DFT results

HSE06 predicts that Zn on Si's site near the interface of amorphous SiO2 on amorphous InGaZnO4 (model 2) (1.6 Å into the amorphous SiO2 from interface 2, at a site bonded to 4 O, Fermi level at the VBM of amorphous InGaZnO4, against hcp Zn and Si) (remark: one site in one model; includes a wider rearrangement of the stack; a hybrid's energy for a metal is a doubtful reference; not checked against measurements) has an E^f (q = -1) of 8.98 eV.

PBEsol on HSE06 geometries predicts that a nearest-neighbor Sn<sub>Ga</sub>–Mg<sub>Ga</sub> pair in monoclinic gallia (charge +1, spin 1/2, on the Ga site with 6 O at a mean 2.00 Å and the Ga site with 6 O at a mean 2.00 Å, about C1 symmetry, nucleus: Mg with 6 O at 1.98 to 2.12 Å, part of the defect, 2.12 Å from the atom with the most spin) (remark: the isotropic part lacks core polarization) has an isotropic part of the ²⁵Mg hyperfine tensor of 1.84 MHz and a ²⁵Mg axial hyperfine parameter b (A∥ = a + 2b) of -0.15 MHz.

r2SCAN on r2SCAN+rVV10 geometries gives a surface O atom (bonded to 2 W, and to Hf of the adsorbate; 0.5 Å above the adsorbate-free surface's top heavy atom) beside the adsorbed product of the step HfCl4 → HfCl3* + Cl* on O(2×1)/W(110) with threefold-hollow adsorption at θ_O = 0.5 (0.88 nm⁻² coverage) (remark: the product may have lower forms) a Bader atomic charge q(O) in the electronic ground state of -1.20 e and a Bader charge on O in the core-hole state, including the charge of the hole of -0.79 e.

RPBE//rev-vdW-DF2 gives the reaction HfCp2(NH)* → HfCp2* + NH* on Hf/N-terminated HfN(100) (remark: an adsorbate's ring lies on the surface, and has nearly left its metal; the barrier may be far too high, as the path may not begin at the reactant's lowest pose) a reaction barrier measured from the adsorbed reactant of 1.95 eV.

LC-ωPBE-D3(BJ)/SMD//B3LYP-D4 predicts that Si–F bond cleavage in Si(OH)<sub>3</sub>-F via acid hydrolysis with H<sub>3</sub>O⁺ in water (1 further explicit water, etchant at 1 mol/L, associative path) (remark: this method missed its lab check; with so few waters the barrier may be far off) has an activation free energy at 25 °C (largest rise from the reactants or any earlier minimum) of 114.3 kJ mol⁻¹ and a log10(k<sub>Eyring</sub>/s⁻¹) per bond at 25 °C with 1 mol/L etchant of -7.2.

r2SCAN gives an In atom (bonded to 6 O; 2.78 Å from the defect) at interstitial H (charge -1; as a hydroxyl; nearest metals In at 2.4 Å, Ga at 2.6 Å, In at 2.8 Å, Ga at 3.1 Å and Ga at 3.3 Å) in amorphous indium-gallium oxide (1:1 In:Ga) (remark: such values missed their lab check, which had only other elements; a learned potential made the glass; metals trap two of the electrons, and in HSE06 such forms are almost never as stable as charge +1) a QCC C_Q for In-115 of -215 MHz and a η<sub>Q</sub> of 0.55.

TASK on r2SCAN geometries gives AlN (P63mc) with Sc on 2.78% of the Al sites (1.3×10²¹ cm⁻³) (periodic array of neutral dopants, at the undoped r2SCAN lattice, no spin-orbit coupling) (remark: not checked against measurements) a center of gravity of the scandium d level in the conduction band referenced to the valence band maximum of 6.24 eV, a lower edge of the resonant Sc d level in the CB with respect to the VBM of 5.94 eV, a top of the Sc d states in the conduction band, measured from the valence band maximum of 6.73 eV, an occupied fraction of the conduction-band scandium d level of 0.0 % and a Sc contribution to the Sc d-derived level in the conduction band of 74 %.

LAK on r2SCAN geometries predicts that an In atom (bonded to 5 O; 3.27 Å from the defect) at interstitial H (charge -1; as H on metal; nearest metals In at 1.8 Å, Ga at 2.2 Å, Zn at 2.6 Å, Zn at 2.7 Å and Ga at 2.9 Å) in non-crystalline In–Ga–Zn oxide with [In]:[Ga]:[Zn] = 5:1:6 (remark: such values missed their lab check, which had only other elements; a learned potential made the glass; usually not the lowest form at this charge) has a QCC C_Q for In-115 of 190 MHz.